trigonal NaCaCrCl₆ in P3̄1c, No. 163 by HSE06 hybrid DFT -> computed band gap 4.11 eV
monoclinic Ba₃LaV₃O₁₂ in Cm, No. 8 by HSE06 hybrid DFT -> computed band gap with spin-orbit coupling 4.97 eV
monoclinic In₃Sn₂Bi in P2₁/m, No. 11 by r2SCAN meta-GGA -> interband ε2 (0.5 eV) 164, interband ε2 (0.75 eV) 80, interband ε2 (1 eV) 68, interband ε2 (1.25 eV) 53, interband ε2 (1.5 eV) 40, interband ε2 (2 eV) 27
orthorhombic MgTiN₂ in Pnma, No. 62 by r2SCAN meta-GGA -> hole mass (along b) 0.22 m_e, hole mass (along c) 0.68 m_e, hole mass (along a) 0.84 m_e